First-principles data

- antimonselite (antimony selenide), S_Se, 4c site, 3-fold coordinated by antimony, average site–Sb distance 2.76 Å: HSE (remark: a charge may not be stable) (2+/0) transition level above the valence band 0.09 eV, (2+/0) transition level below the conduction band 1.35 eV
- gallium arsenide (GaAs), W_i, charge +1, spin 1/2, about C3v symmetry, nucleus: W with 4 Ga at 2.57 to 2.74 Å and 6 As at 2.78 to 2.89 Å, part of the defect and with the most spin: DD-PBE0 on HSE06 geometries (remark: transition-metal guests' couplings missed their lab check; much of the isotropic part may be the PAW potential's error; the PAW potential made test molecules' isotropic parts too large; the orbital term is left out, and may be large; the isotropic part lacks core polarization) A_iso(¹⁸³W) -62.1 MHz
- H interstitial near the GeO2–Ge(111) interface, d = 6.2 Å into Ge from interface 1, 2-fold Ge coordination for q = +1, 1-fold for q = -1: HSE (remark: one site in one model; this method missed its lab check) ε(+1/-1) − E_VBM, Ge 0.32 eV, distance of the (+1/-1) trap level below E_C of Ge 0.35 eV, E(+1/-1) − E_V, with E_V of amorphous GeO2 3.57 eV, trap depth below the conduction band of amorphous GeO2, +1/-1 transition 1.62 eV
- monoclinic hafnium oxide [P2_1/c, no. 14], (La_Hf–Zr_Hf) defect complex, charge +2, spin 3/2, about C1 symmetry, nucleus: O with 1 Zr at 2.10 Å, 2 Hf at 2.10 to 2.24 Å and 1 O at 2.31 Å, 8.02 Å from the atom with the most spin: HSE a_iso(¹⁷O) -17.9 MHz, ¹⁷O dipolar hyperfine coupling T (A∥ = a_iso + 2T) -22.7 MHz, eQV_zz/h at the ¹⁷O nucleus -6.97 MHz, quadrupole asymmetry parameter 0.23, integrated spin magnetization in the atom's Voronoi volume 0.426 electrons, PAW-sphere s spin population of the atom 0.010 electrons